Calculated properties

Calculations on an ordered monolayer of the carboxylic acid C9H18O2 (R-COOH → RCOO* + ½ H2, R = octyl) on clean niobium (110) surface (3.72 molecules per nm², 2 per cell) with rev-vdW-DF2 (remark: a carboxylate has bent over, and binds through its carbon too) yield a N_gauche in the tails of 0 per cell, a mean count of surface attachment bonds of 8 per molecule, an average adsorbate–substrate bond length d(O–Nb) of 2.22 angstrom and an average adsorbate–substrate bond length d(C–Nb) of 2.50 angstrom.
Calculations on the band of the O-H stretch of weakly hydrogen-bonded OH bonded to Si (one mode per cell) at the reacting site after the step O-HfCl3* + glycol → O-HfCl2(OCH2CH2OH)* + HCl (earlier: HfCl4 binds at O-H and loses Cl as HCl) on α-cristobalite SiO2(101) slab bearing 4.9 single silanols (≡Si-OH) per square nanometer of surface (1.6 nm² cell) with rev-vdW-DF2 (remark: not checked against measurements; the product may have lower forms) yield a per-cell infrared absorption intensity for light polarized normal to the surface of 11 km/mol.
Calculations on the etch step (*Si)SiCl3 + Cl(g) → *Si• + SiCl4(g) (Cl• breaking the last Si-Si back bond; once the site has reacted with 2 Cl2) on Si0.5Ge0.5(100)-(2×1) with its dimer atoms each bearing one Cl (at a site where one Si atom starts bonded to Cl at 2.05, Cl at 2.06, Cl at 2.06, Si at 2.46 Å, 1.22 nm² cell) with transition-state theory on r2SCAN+rVV10 (remark: this method missed its lab check on barriers; includes the strain of a crowded layer; one random arrangement of the alloy; semilocal DFT tends to lower or remove radicals' barriers) yield a log10(k/s⁻¹) from the adsorbed state at 25 °C of 5.6, a log10(k/s⁻¹) from the adsorbed state at 250 °C of 8.4 and a log10(k/s⁻¹) from the adsorbed state at 600 °C of 10.0.
With rev-vdW-DF2 on r2SCAN+rVV10 geometries, we obtain for one magnesium atom on free-standing monolayer 1H-MoTe2 with one molybdenum vacancy (remark: not checked against measurements; leaving the opening costs more) an energy barrier for passing through the monolayer from the landing site of 0.00 eV.
With HISS, we obtain for an O vacancy near the interface of orthorhombic HfO2(100) on amorphous SiO2 (3.0 Å into the orthorhombic HfO2 from interface 2, at a site bonded to 4 Hf) (remark: one site in one model; the defect moves or rebonds away from this site; a nearby site is lower; a lower state of another sort isn't counted; the same calculation in HSE06 missed its lab check) an ε(+2/0) above the valence band of orthorhombic-phase HfO2 of 5.00 eV.
Calculations on Ti-site Mg complexed with a H interstitial in tetragonal SrTiO3 (charge 0, spin 1/2, about C1 symmetry) with r2SCAN on HSE06 geometries (remark: this charge is never the stable one; some of the distortion may be the host's own) yield a spin population summed over all H atoms of 0.00 electrons, a spin population summed over all Mg atoms of 0.00 electrons, a spin population summed over all O atoms of 1.08 electrons, a spin population summed over all Sr atoms of -0.01 electrons and a spin population summed over all Ti atoms of -0.06 electrons.
With HISS, we obtain for the oxygen vacancy (V_O) close to the interface of gallium-terminated GaAs(001) with Al2O3 (1.3 Å into the amorphous Al2O3 from interface 2, the lower cation-terminated (001) face of GaAs against Al2O3, at a site bonded to 2 Al + 1 Ga) (remark: one site in one model; shallow levels aren't counted; a lower structure may be missing) a stable charge state at the VBM of GaAs of 2 e and a most stable defect charge when the Fermi energy is at the bottom of the GaAs conduction band of 0.00 e.
Calculations on gaseous TiI2 (name: titanium diiodide) with binary-encounter-Bethe (BEB) theory on Hartree-Fock orbitals with an ωB97M-V threshold (remark: not checked against measurements) yield an electron-impact ionization rate constant (Maxwellian EEDF, Te = 2 eV) of 8.3e-16 m³/s, an electron-impact ionization rate constant (Maxwellian EEDF, Te = 3 eV) of 5.9e-15 m³/s, an electron-impact ionization rate constant (Maxwellian EEDF, Te = 5 eV) of 3.2e-14 m³/s and an electron-impact ionization rate constant (Maxwellian EEDF, Te = 10 eV) of 1.3e-13 m³/s.